Formula  Symmetry  Case  Method  Substitutional energy [eV]
FeCo$_{6}$Al$_{5}$  C2/m  Hg$_{Al}$ (site 3 of 3), 1/15 substitution  MACE-MPA-0 (machine-learned potential)  3.07